N5 Sc4 Y1 in Immm, +4.5% [100]/[010] shear strain
functional: DFT-r2SCAN
average nearest-neighbor distance: 2.256 angstrom
shortest N–X distance (X in the first shell): 2.238 angstrom
maximum distance from N to its first-shell neighbors: 2.374 angstrom

Pb2CaMoO6 in Fm-3m, on the lattice of Ba2CaMoO6
functional: DFT-PBEsol
average nearest-neighbor distance: 2.159 angstrom
mean Pb-site bond distance (CN = 12): 2.955 angstrom

S1 Ti1 in P4/nmm, constrained to the ZrS lattice
functional: DFT-PBE
average nearest-neighbor distance: 2.458 angstrom
mean Ti-site bond distance (CN = 6): 2.656 angstrom

ordered W0.75Mo0.25O3 in P4/mmm, [100] axis strained by -3%, remaining dimensions unchanged
functional: DFT-PBEsol
average nearest-neighbor distance: 1.871 angstrom
shortest Mo–X distance (X in the first shell): 1.835 angstrom
maximum distance from Mo to its first-shell neighbors: 1.902 angstrom

PtNi3GeSi3 in Pm, +1.5% biaxial strain in the (001) plane, other dimensions held
functional: DFT-PBEsol
average nearest-neighbor distance: 2.322 angstrom
shortest Pt–X distance (X in the first shell): 2.381 angstrom
maximum distance from Pt to its first-shell neighbors: 2.851 angstrom

Na2Ti2Sb2O in I4/mmm, +3.6% biaxial strain in the (110) plane, other dimensions held
functional: DFT-PBE
average nearest-neighbor distance: 2.638 angstrom
shortest Sb–X distance (X in the first shell): 2.930 angstrom
maximum distance from Sb to its first-shell neighbors: 3.655 angstrom

ordered Nb0.5Ta0.5VO4 in Pm, +1.5% equibiaxial strain in (001), other strain components zero
functional: DFT-PBE
average nearest-neighbor distance: 1.937 angstrom
shortest Ta–X distance (X in the first shell): 1.894 angstrom
maximum distance from Ta to its first-shell neighbors: 2.188 angstrom

TiCd in P4/nmm, on the lattice of TiAg
functional: DFT-r2SCAN
average nearest-neighbor distance: 2.837 angstrom
mean Cd-site bond distance (CN = 12): 2.925 angstrom